DFT results

Crystal, Space group, Theory, Remark, Result
hexagonal AcPrN2, P6_3mc, r²SCAN, 4f moments left out, magnetic moment per atom 0.00 μB per atom
cubic SnCa, Pm-3m, GGA-PBE, -, magnetic moment per atom 0.00 μB per atom
orthorhombic Ni9La2Sb, Cmmm, r²SCAN, -, V/N 14.8 A^3/atom
cubic SmKCs2Cl6, Fm-3m, r²SCAN+rVV10, -, formation energy from the elements -2.51 eV/atom